Computed values

## amorphous In-Ga-O with In:Ga = 1:5, O atom (bonded to 3 Ga; 1.87 Å from the defect) at interstitial H (charge -1; as a hydroxyl; nearest metals Ga at 2.5 Å, Ga at 2.5 Å, Ga at 2.6 Å, Ga at 2.6 Å and Ga at 3.0 Å)
HSE06 on r2SCAN geometries results
remark: such values missed their lab check; a learned potential made the glass; metals trap two of the electrons, and in HSE06 such forms are almost never as stable as charge +1
¹⁷O quadrupole coupling C_Q (eQV_zz/h): 3.65 MHz

## amorphous InGaZnO_x (In/Ga/Zn molar ratio 2/3/1), O atom (bonded to 1 In and 2 Ga at 1.84 to 2.08 Å), defect-free, quenched sample 7
LAK on r2SCAN geometries results
remark: such values missed their lab check; a learned potential made the glass
¹⁷O quadrupole coupling C_Q (eQV_zz/h): 4.87 MHz

## amorphous In-Ga-O with In:Ga = 2:1, O atom (bonded to 4 In; 2.83 Å from the defect) at interstitial H (charge +1; as a hydroxyl; nearest metals In at 2.5 Å, In at 2.7 Å, Ga at 2.7 Å, In at 2.7 Å and In at 2.9 Å)
HSE06 on r2SCAN geometries results
remark: such values missed their lab check; a learned potential made the glass
¹⁷O quadrupole coupling C_Q (eQV_zz/h): 4.39 MHz

## amorphous Ga-Zn-O with Ga:Zn = 1:2, O atom (bonded to 1 Ga and 2 Zn at 1.83 to 1.96 Å) (the higher in coupling of 2 such), defect-free, quenched sample 7
r2SCAN with semicore states results
remark: such values missed their lab check; a learned potential made the glass
¹⁷O quadrupole coupling C_Q (eQV_zz/h): 4.77 MHz